Simulation summary

bixbyite indium(III) oxide, H_O center, charge state +1 by r2SCAN meta-GGA -> off-centre shift of hydrogen relative to the lattice site 0.20 Å
zinc-blende gallium antimonide (F-43m), H_Sb center, relaxed off-site H, interstitial–vacancy-like configuration, defect charge -2 by r2SCAN meta-GGA -> off-centre shift of hydrogen relative to the lattice site 1.29 Å
wurtzite BeO (P63mc), H on O's site, charge +1 by r2SCAN meta-GGA -> off-centre shift of hydrogen relative to the lattice site 0.03 Å
wurtzite AlN (P63mc), H on N's site, charge -2, H relaxed off the site, like an interstitial beside a vacancy by r2SCAN meta-GGA (remark: its structure depends on the supercell's size) -> off-centre shift of hydrogen relative to the lattice site 1.33 Å